DFT results

Within DFT-r2SCAN, BAlN2 in P-4m2 (remark: doubtful) is found to have a hole mass (harmonic mean over directions) of 0.711 m_e.